Crystal & Symmetry & Theory & Remark & Alloy formation enthalpy from the Immm parent compounds RuNi$_{5}$Cu$_{2}$ and RuCo$_{5}$Cu$_{2}$ [meV atom⁻¹] \\
\hline
RuCo$_{4}$NiCu$_{2}$ & Immm & r2SCAN meta-GGA & doubtful: the cell and its end members may not have kept one structure & 0.839 \\